DFT results

With r2SCAN, we obtain for Rb2AgO2 (space group Immm) a first-step weight loss due to O$_2$ release of 2.6 %. Calculations on orthorhombic CrRbCs$_2$O$_4$ (space group Pmmn, orthorhombic) with r2SCAN+U yield a first-step weight loss due to O$_2$ release of 1.4 %. Calculations on orthorhombic NiLi$_2$O$_2$F (space group Immm, orthorhombic) with r2SCAN+U yield a first-step weight loss due to O$_2$ release of 6.5 %. Calculations on Ba3SrLu2Bi2O12 (space group P-4m2) with r2SCAN yield a first-step weight loss due to O$_2$ release of 1.1 %. Calculations on orthorhombic PbRa$_2$O$_4$ (space group Pnma, orthorhombic) with r2SCAN yield a first-step weight loss due to O$_2$ release of 2.2 %. With a search for the first decomposition (r2SCAN), in part estimated by learned potentials, we obtain for triclinic Co$_5$P$_3$O$_{12}$ (space group P1, triclinic) a first-step weight loss due to O$_2$ release of 11.0 %. Calculations on orthorhombic TlRb$_5$O$_4$ (space group Pmmn, orthorhombic) with r2SCAN yield a first-step weight loss due to O$_2$ release of 2.3 %. Calculations on orthorhombic FeNdSrO$_4$ (space group Cmcm, orthorhombic) with r2SCAN+U yield a first-step weight loss due to O$_2$ release of 2.3 %. Calculations on RaAc2AgO5 (space group P4/mbm) with r2SCAN yield a first-step weight loss due to O$_2$ release of 0.9 %. Calculations on K4Pb3O8 (space group R-3m) with r2SCAN yield a first-step weight loss due to O$_2$ release of 1.3 %. With r2SCAN, we obtain for tetragonal Ag$_2$BaKO$_4$ (space group P4/mmm, tetragonal) a first-step weight loss due to O$_2$ release of 3.5 %. Calculations on monoclinic ZrHfSr$_2$O$_6$ (space group C2/m, monoclinic) with r2SCAN yield a first-step weight loss due to O$_2$ release of 7.9 %. Calculations on orthorhombic RhK$_2$O$_3$ (space group Cmcm, orthorhombic) with r2SCAN yield a first-step weight loss due to O$_2$ release of 2.3 %. With r2SCAN+U, we obtain for Li2NiIO6 (space group R3) a first-step weight loss due to O$_2$ release of 4.1 %. With r2SCAN, we obtain for CsRbCrO4 (space group C2/m) a first-step weight loss due to O$_2$ release of 2.1 %. With r2SCAN, we obtain for triclinic AgRa$_2$O$_3$ (space group P$\bar{1}$, triclinic) a first-step weight loss due to O$_2$ release of 2.6 %. Calculations on K3FeO4 (space group Fmm2) with r2SCAN yield a first-step weight loss due to O$_2$ release of 4.5 %. With a search for the first decomposition (r2SCAN), in part estimated by learned potentials, we obtain for monoclinic Sr$_2$TlLiO$_4$ (space group P2/m, monoclinic) a first-step weight loss due to O$_2$ release of 2.8 %. With r2SCAN, we obtain for monoclinic Fe$_3$CuO$_6$ (space group Pc, monoclinic) (species: O2, start: crystal) a first-step weight loss due to O$_2$ release of 2.4 %. Calculations on monoclinic PbKRbO$_3$ (space group C2/c, monoclinic) with r2SCAN yield a first-step weight loss due to O$_2$ release of 1.4 %. With r2SCAN, we obtain for Na2CaPbO4 (space group C2/m) a first-step weight loss due to O$_2$ release of 4.5 %. Calculations on KNa3FeO5 (space group P-1) with r2SCAN+U yield a first-step weight loss due to O$_2$ release of 4.9 %. Calculations on orthorhombic K$_2$PbO$_3$ (potassium plumbate) (space group Cmc2$_1$, orthorhombic) with r2SCAN yield a first-step weight loss due to O$_2$ release of 3.2 %. With r2SCAN+U, we obtain for orthorhombic LiNiO$_2$ (lithium nickel oxide) (space group Pmmn, orthorhombic) a first-step weight loss due to O$_2$ release of 8.2 %. Calculations on tetragonal NiSr$_2$LiO$_4$ (space group I4/mmm, tetragonal) with r2SCAN+U yield a first-step weight loss due to O$_2$ release of 2.6 %. Calculations on cubic BiLaBa$_2$O$_6$ (space group Fm$\bar{3}$m, cubic) with r2SCAN yield a first-step weight loss due to O$_2$ release of 2.2 %. Calculations on Bi2MgO6 (space group P42/mnm) with r2SCAN yield a first-step weight loss due to O$_2$ release of 3.0 %. With r2SCAN+U, we obtain for monoclinic FeLaNa$_2$O$_6$ (space group P2$_1$/m, monoclinic) a first-step weight loss due to O$_2$ release of 4.8 %. Calculations on barium platinate (space group P6_3/mmc, no. 194) with r2SCAN yield a first-step weight loss due to O$_2$ release of 3.2 %. Calculations on Sr5Au2O8 (space group I4/mmm) with r2SCAN yield a first-step weight loss due to O$_2$ release of 5.0 %. Calculations on corundum-type thallium(III) oxide with r2SCAN yield a first-step weight loss due to O$_2$ release of 5.3 %. Calculations on Cs2CrO4 (space group P-3m1) with r2SCAN yield a first-step weight loss due to O$_2$ release of 3.5 %.